DFT results

crystal, space group, case, theory, remark, result
bixbyite indium(III) oxide, -, "Cr_In, In site with 6 O ligands, mean bond length 2.18 Å, net spin moment 2 μB when the charge is +1 and 3 μB when it is 0, metastable geometry at charge +1", HSE06, such values missed their lab check, "Franck–Condon shift d_FC in charge state +1, from the geometry of charge state 0 0.86 eV; HR factor, q = +1, starting at the q = 0 geometry 15; effective harmonic phonon energy of the q = +1 potential energy curve in the +1/0 configuration coordinate diagram 52 meV; Franck–Condon shift d_FC in charge state 0, from the geometry of charge state +1 0.93 eV; HR factor, q = 0, starting at the q = +1 geometry 17; effective harmonic phonon energy of the q = 0 potential energy curve in the +1/0 configuration coordinate diagram 49 meV"
β-gallium(III) oxide, "C2/m, no. 12", "C_i, net magnetization 0 μB (q = +2), 1 μB (q = +1)", DD-r²SCAN, one charge is never the lowest (negative U); such values missed their lab check, "Franck–Condon shift d_FC in charge state +2, from the geometry of charge state +1 1.55 eV; HR factor, q = +2, starting at the q = +1 geometry 33; effective harmonic phonon energy of the q = +2 potential energy curve in the +2/+1 configuration coordinate diagram 43 meV; effective harmonic phonon energy of the q = +1 potential energy curve in the +2/+1 configuration coordinate diagram 44 meV"